DFT results

Crystal & Space group & Case & Method & Result & experiment \\
\hline
LaAu & Pnma & - & phonons alone in PBEsol, at 300 K & electron mean free path λ (300 K) 4.5 nm & - \\
triclinic Ta$_{2}$H$_{7}$SiAs$_{3}$O$_{18}$ & P1, no. 1 & - & DFT (r2SCAN) & calculated E$_{g}$^dir 4.47 eV & - \\
CuI & R-3m & - & r2SCAN+D4 & E$_{f}$ -0.12 eV per atom & CuI (F-43m): formation enthalpy -67.8 kJ/mol, or -0.351 eV/atom (298.15 K) \\
tetragonal OsTi$_{2}$ & I4/mmm, no. 139 & - & DFT (r2SCAN) & net magnetic moment μ 0.00 μ_B/atom & - \\
orthorhombic Zn$_{3}$Li & Imm2, no. 44 & - & DFT (r2SCAN) & E$_{f}$ -0.12 eV per atom & - \\
triclinic AlSbI$_{5}$ & P-1, no. 2 & - & r2SCAN+D4 & max ν$_{NQR}$(¹²¹Sb) 145.1 MHz & - \\
KNa2Ag2Cl5 & Immm & - & DFT (r2SCAN) & net magnetic moment μ 0.00 μ_B/atom & - \\
cubic Ga$_{3}$Zr & Pm-3m, no. 221 & - & phonons alone in PBEsol, at 300 K & electron mean free path λ (300 K) 7.4 nm & - \\
rhombohedral Ru$_{3}$Th$_{2}$Li & R-3m, no. 166 & - & DFT (r2SCAN) & net magnetic moment μ 0.00 μ_B/atom & - \\
orthorhombic SnK$_{2}$O$_{2}$ & P2$_{1}$2$_{1}$2$_{1}$, no. 19 & - & r2SCAN+rVV10 with independent particles and HSE06's gap, at long wavelengths & long-wavelength birefringence in the independent-particle approximation 0.080; static refractive index in the independent-particle approximation 1.91 & - \\
ThH2Br2 & P63mc, No. 186 & - & optB86b-vdW & density 6.74 g/cm^3; formation energy with respect to competing phases -54 meV per atom & - \\
monoclinic Sm$_{2}$AsPO$_{8}$ & Pc, no. 7 & temperature: 300 & Boltzmann equation in PET-OMat, on a structure that the potential relaxed and DFT didn't & κ$_{C}$/(κ$_{P}$ + κ$_{C}$) at 300 K (phonon BTE, ML potential) 21 %; relative contribution of four-phonon processes to the scattering of heat-carrying modes at 300 K, from the Boltzmann transport equation with a machine-learned potential 8 %; Λ$_{50}$ at 300 K (phonon BTE, MLIP) 12.5 nm; κ$_{lat}$ (a axis, 300 K, MLIP-BTE) 1.62 W/(m·K); κ$_{ph}$,b (300 K, MLIP + BTE) 1.68 W/(m·K); κ$_{L}$,c(300 K) from MLIP + phonon BTE 1.81 W/(m·K) & - \\